Computed values

GGA-PBE predicts that AlSc3O6 (R3) (in the unit cell of Ga3AlO6) has a calculated minimum direct band gap of 4.724 eV.
r2SCAN+D3(BJ) gives Al3PAs2 (Imm2) a calculated energy gap of 1.77 eV.
optB88-vdW predicts that HfTe2 (P-3m1) (-3% uniaxial strain along [1-100]) has a volume per atom of 31.2 A^3/atom.
GFN1-xTB (tight binding) gives stage-1 LiC6 (+1.5% (0001) biaxial strain) a volume per atom of 8.7 A^3/atom.
GFN1-xTB (tight binding) predicts that GaAl2P3 (Cmc21) (Cmc21 order with 44% unlike pairs) has a volume per atom of 21.8 A^3/atom.
GGA-PBEsol gives Be (P6_3/mmc) a ρ_calc of 1.904 g/cm³, a mean distance to the closest neighbouring atom of 2.204 Å, a lattice parameter a of 2.261 Å, a lattice parameter c of 3.551 Å and an average Be-site bond length (12 nearest neighbors) of 2.232 Å. As measured, it has a density of 1.848 g/cm³ (hex) and a = 2.28, c = 3.58 Å (hcp, 298 K).
PET-OMat-S (machine-learned potential) predicts that Al2ZnGeN4 (Pm) has a formation energy per atom of -0.81 eV per atom.
GGA-PBEsol predicts that GaZn4Ni5 (P4/m) has a DOS within ~0.2 eV of EF of 0.534 states/eV per atom.